amorphous tin indium silicon tungsten oxide (Sn0.64In0.17Si0.1W0.09O2.005) by r²SCAN+rVV10 (remark: a learned potential made the glass; this method failed its lab check; its conductivities tend to be low) => Allen-Feldman thermal conductivity (100 K) 0.395 W/(m K), Allen-Feldman thermal conductivity (150 K) 0.522 W/(m K), Allen-Feldman thermal conductivity (200 K) 0.609 W/(m K), Allen-Feldman thermal conductivity (250 K) 0.669 W/(m K), Allen-Feldman thermal conductivity (400 K) 0.765 W/(m K), Allen-Feldman thermal conductivity (500 K) 0.795 W/(m K)
a-Ta-W-O (cation ratio Ta:W = 85:15) by r²SCAN+rVV10 (remark: a learned potential made the glass; this method failed its lab check; its conductivities tend to be low) => Allen-Feldman thermal conductivity (600 K) 0.710 W/(m K)
a-Si19.6Y12Al8.4O40.8N19.2 by r²SCAN+rVV10 (remark: a learned potential made the glass; this method failed its lab check; its conductivities tend to be low) => Allen-Feldman thermal conductivity (600 K) 1.05 W/(m K)
amorphous C71Si29 at 2.052 g/cm³ by r²SCAN+rVV10 (remark: a learned potential made the glass; this method failed its lab check; its conductivities tend to be low) => Allen-Feldman thermal conductivity (600 K) 1.15 W/(m K)
amorphous aluminum yttrium zirconium lanthanum oxide (Al0.62Y0.15Zr0.13La0.1O1.565) by r²SCAN+rVV10 (remark: a learned potential made the glass; this method failed its lab check; its conductivities tend to be low) => Allen-Feldman thermal conductivity (600 K) 1.17 W/(m K)
amorphous zirconium barium titanium oxide (Zr0.57Ba0.33Ti0.1O1.67) by r²SCAN+rVV10 (remark: a learned potential made the glass; this method failed its lab check; its conductivities tend to be low) => Allen-Feldman thermal conductivity (100 K) 0.360 W/(m K), Allen-Feldman thermal conductivity (150 K) 0.481 W/(m K), Allen-Feldman thermal conductivity (200 K) 0.568 W/(m K), Allen-Feldman thermal conductivity (250 K) 0.628 W/(m K), Allen-Feldman thermal conductivity (400 K) 0.722 W/(m K), Allen-Feldman thermal conductivity (500 K) 0.751 W/(m K)
a-Si34.1Zr2.2O45.9N17.8 by r²SCAN+rVV10 (remark: a learned potential made the glass; this method failed its lab check; its conductivities tend to be low) => Allen-Feldman thermal conductivity (600 K) 1.17 W/(m K)
amorphous lanthanum magnesium silicon oxide (La0.64Mg0.29Si0.07O1.39) by r²SCAN+rVV10 (remark: a learned potential made the glass; this method failed its lab check; its conductivities tend to be low) => Allen-Feldman thermal conductivity (100 K) 0.428 W/(m K), Allen-Feldman thermal conductivity (150 K) 0.573 W/(m K), Allen-Feldman thermal conductivity (200 K) 0.670 W/(m K), Allen-Feldman thermal conductivity (250 K) 0.734 W/(m K), Allen-Feldman thermal conductivity (400 K) 0.826 W/(m K), Allen-Feldman thermal conductivity (500 K) 0.853 W/(m K)